Computed values

According to DFT (PBEsol), MoTiSiGe3 [C2] (-2.25% biaxial strain in the (010) plane) has a DOS within ~0.2 eV of E_F of 0.405 states/eV per atom, a strain energy per atom of 17.76 meV/atom and an average in-plane stress (tensile positive) of -9.059 GPa.

At the DFT (PBEsol) level, cubic OsGa [Pm-3m, cubic] shows a DOS within ~0.2 eV of E_F of 0.723 states/eV per atom and a mean Fermi speed of 6.324 10⁵ m/s.

According to DFT (LDA), tetragonal Ag3CuAl4 [P4/mmm, tetragonal] (using the Ru3CuAl4 cell parameters) has a DOS within ~0.2 eV of E_F of 0.307 states/eV per atom.

According to rVV10, ZrTe2 [P63mc] has a DOS within ~0.2 eV of E_F of 0.338 states/eV per atom.

According to mBEEF, orthorhombic Ti2VSi3 [Amm2, orthorhombic] (external pressure of 4 GPa) has a DOS within ~0.2 eV of E_F of 0.519 states/eV per atom.

At the revTPSS level, Ta3Mo [Immm] (on the lattice of Zr3Mo) shows a DOS within ~0.2 eV of E_F of 1.079 states/eV per atom and a mean Fermi speed of 3.794 10⁵ m/s.

According to vdW-DF-cx, MoPt2-type VPt2 has a DOS within ~0.2 eV of E_F of 0.682 states/eV per atom and a mean Fermi speed of 4.653 10⁵ m/s.

According to DFT (LDA), tetragonal Mg3Sc2Fe [P4/mmm, tetragonal] has a DOS within ~0.2 eV of E_F of 0.469 states/eV per atom.